Simulation summary

Task: estimate the PBEsol result for tetragonal Cu₃AsS₄.
Answer: softest optical mode frequency at q = 0 (negative if unstable) 77.29 cm⁻¹

Q: What does PBEsol give for BaSr₂S₃ (Immm, #71)?
A: The enthalpy of formation is -1.97 eV per atom.